| Compound | System | Method | Remark | Adsorption energy before reaction, E(adsorbed) − E(separated) [eV] | Reaction energy ΔE, separated reactants → separated products [eV] | Energy of the separated products relative to the separated reactants, at the best site found [eV] | Reaction energy from separated reactants to adsorbed products, before desorption [eV] | Desorption energy E$_{des}$ (gaseous product) [eV] |
|---|---|---|---|---|---|---|---|---|
| alpha-cristobalite SiO$_{2}$ (101) surface, single silanol coverage 4.9 /nm² | reaction O-Hf(NEtMe)3* + H2O2 → O-Hf(NEtMe)2(OOH)* + HNEtMe (co-reactant's ligand exchange; following O-H* + Hf(NEtMe)4 → O-Hf(NEtMe)3* + HNEtMe; the grafted Hf is bonded to one O and one OH of the surface), 1.63 nm² surface cell | RPBE//r²SCAN+rVV10 | not checked against measurements | -0.33 | -1.23 | -1.40 | -0.62 | -0.61 |